First-principles data

Task: estimate the r²SCAN+rVV10 result for orthorhombic Ba2Sb (space group Pnma, No. 62).
Answer: Ba-site μ_spin magnitude (incl. SOC) 0.16 μB and total spin magnetization with SOC 0.98 μB per formula unit

Task: estimate the r²SCAN+U result for cubic Ba4Bi3FeO12 (space group Im-3m, No. 229).
Answer: Fe-site μ_spin magnitude (incl. SOC) 3.92 μB and total spin magnetization with SOC 4.47 μB per formula unit

Q: What does DFT-r2SCAN give for tetragonal MnRuIr2 (space group I4/mmm, No. 139)?
A: The Mn-site μ_spin magnitude (incl. SOC) is 3.48 μB and the Ru-site μ_spin magnitude (incl. SOC) is 0.50 μB.

Task: estimate the DFT-r2SCAN result for orthorhombic FeIr3 (space group Pmmn, No. 59).
Answer: Fe-site μ_spin magnitude (incl. SOC) 3.12 μB

Task: estimate the r²SCAN+rVV10 result for monoclinic Na3AgPu2Se6 (space group C2/m, No. 12).
Answer: Pu-site μ_spin magnitude (incl. SOC) 4.02 μB

Task: estimate the DFT-r2SCAN result for monoclinic FrAm(PO4)2 (space group C2/m, No. 12).
Answer: Am-site μ_spin magnitude (incl. SOC) 3.94 μB and total spin magnetization with SOC 3.86 μB per formula unit

Q: What does r²SCAN+U+rVV10 give for tetragonal RaMnI4 (space group I41/amd, No. 141)?
A: The Mn-site μ_spin magnitude (incl. SOC) is 4.50 μB.

Q: What does DFT-r2SCAN give for monoclinic RbPuO(PO4) (space group C2/c, No. 15)?
A: The Pu-site μ_spin magnitude (incl. SOC) is 3.30 μB and the total spin magnetization with SOC is 3.86 μB per formula unit.

Task: estimate the r²SCAN+U result for triclinic copper tungstate (space group P-1, No. 2).
Answer: Cu-site μ_spin magnitude (incl. SOC) 0.71 μB

Q: What does r²SCAN+rVV10 give for orthorhombic UTe2Cl (space group Cmcm, No. 63)?
A: The U-site μ_spin magnitude (incl. SOC) is 2.44 μB.

Task: estimate the DFT-r2SCAN result for Cu2NiSbS4 (space group I-42m).
Answer: Ni-site μ_spin magnitude (incl. SOC) 0.86 μB

Q: What does r²SCAN+rVV10 give for monoclinic Rb2AcUTe4 (space group P2/m, No. 10)?
A: The U-site μ_spin magnitude (incl. SOC) is 2.69 μB and the total spin magnetization with SOC is 2.89 μB per formula unit.

Task: estimate the DFT-r2SCAN result for Na2AlOsO6 (space group Fm-3m).
Answer: Os-site μ_spin magnitude (incl. SOC) 0.00 μB

Task: estimate the DFT-r2SCAN result for tetragonal Ba2CuUO6 (space group I4/m, No. 87).
Answer: Cu-site μ_spin magnitude (incl. SOC) 0.64 μB

Task: estimate the DFT-r2SCAN result for tetragonal HfTi2InN (space group P4/mmm, No. 123).
Answer: Ti-site μ_spin magnitude (incl. SOC) 0.39 μB

Task: estimate the DFT-r2SCAN result for tetragonal TiTaPt2 (space group P4/mmm, No. 123).
Answer: Ti-site μ_spin magnitude (incl. SOC) 0.61 μB and total spin magnetization with SOC 0.71 μB per formula unit